Formula  Space group  Theory  Result
Sc₅Co₂Zn  I4/mcm, no. 140  DFT-r2SCAN  Drude plasma energy ħΩ_p 1.90 eV; Fermi-surface rms average of v_F 2.02 ×10⁵ m/s; λ × ρ_0 30.2 ×10⁻¹⁶ Ω m²; lowest free-carrier plasma energy 1.82 eV; ħω_p (max) 1.93 eV; product of bulk resistivity and mean free path (ρ_0λ) along the optimal axis 29.7 ×10⁻¹⁶ Ω m²
FeCoPd4  P4/mmm  DFT-r2SCAN  Drude plasma energy ħΩ_p 6.48 eV; Fermi-surface rms average of v_F 6.09 ×10⁵ m/s; λ × ρ_0 8.52 ×10⁻¹⁶ Ω m²; lowest free-carrier plasma energy 5.63 eV; ħω_p (max) 6.86 eV; product of bulk resistivity and mean free path (ρ_0λ) along the optimal axis 6.96 ×10⁻¹⁶ Ω m²
CaMgIr4  F-43m  DFT-r2SCAN  Drude plasma energy ħΩ_p 3.98 eV; Fermi-surface rms average of v_F 4.46 ×10⁵ m/s; λ × ρ_0 15.4 ×10⁻¹⁶ Ω m²; degree of transport spin polarisation 35 %
Zr₃Au₂Al₇  R3̄m, no. 166  DFT-r2SCAN  Drude plasma energy ħΩ_p 3.28 eV; Fermi-surface rms average of v_F 5.11 ×10⁵ m/s; λ × ρ_0 24.6 ×10⁻¹⁶ Ω m²; lowest free-carrier plasma energy 2.88 eV; ħω_p (max) 3.46 eV; product of bulk resistivity and mean free path (ρ_0λ) along the optimal axis 22.0 ×10⁻¹⁶ Ω m²